Simulation summary

Within r²SCAN+rVV10 with HSE06 band edges, substitutional O on the As site (O_{As}) in AsBaLi (P6̄m2) (Δμ at the growth limit of lowest defect ΔH_f) is found to have a defect formation energy with E_F halfway between the VBM and CBM of 1.45 eV.